Calculated properties

crystal & space group & case & functional & remark & result \\
\hline
MgGaInO$_4$ & Imma, #74 & - & PBEsol & - & mean electron mass 0.26 m_e \\
InBSb2 & P3m1 & - & PBE & - & density of states within about 0.2 eV of the Fermi level 0.253 states/eV per atom; mean Fermi velocity 4.758 10⁵ m/s \\
SnGe3Se4 & P-1 & - & rev-vdW-DF2 & - & volume 24.5 Å³/atom \\
FeCrO$_4$ & - & sheet & RPBE & doubtful: it includes the strain energy of another functional's geometry & energy of formation -1.29 eV/atom \\
VTi$_3$Si$_4$ & Pmmm, #47 & +1% biaxial strain in the (001) plane, other dimensions held & PBE & - & density of states within about 0.2 eV of the Fermi level 0.646 states/eV per atom \\
CoNi$_4$Si$_{10}$ & I4/mmm, #139 & - & r2SCAN & - & density of states within about 0.4 eV of the Fermi level 0.202 states/eV per atom \\
strontium copper tellurate (Sr₂CuTeO₆) & I4/m & - & r2SCAN+rVV10 & - & shear modulus (Hill average) 57.54 GPa; Young's modulus (Hill average) 151.6 GPa; elastic constant C11 264.8 GPa; elastic constant C12 90.40 GPa; elastic constant C13 100.2 GPa; elastic constant C33 164.7 GPa \\
Ca$_2$VTeO$_6$ & C2/m, #12 & - & PBE & - & energy of formation -2.19 eV/atom \\
Pb$_3$Zr$_2$O$_7$ & I4/mmm, #139 & at 3 GPa & revPBE & - & volume 15.4 Å³/atom \\
PbSnSSe & Pm & -2% biaxial strain in the (001) plane & rev-vdW-DF2 & - & lattice constant a 4.292 Å; lattice constant b 4.109 Å; lattice constant c 11.84 Å; density 6.950 g/cm³; mean distance to the nearest neighbour 2.733 Å; shortest distance from Pb to its first shell of neighbours 2.830 Å \\
La$_2$SSe$_2$ & P$\bar{6}$m2, #187 & -1.5% biaxial strain in the (10-10) plane & HSE06@PBE & - & computed band gap 2.18 eV \\
In$_3$As$_2$Sb & P3m1, #156 & - & r2SCAN & - & energy of formation -0.33 eV/atom \\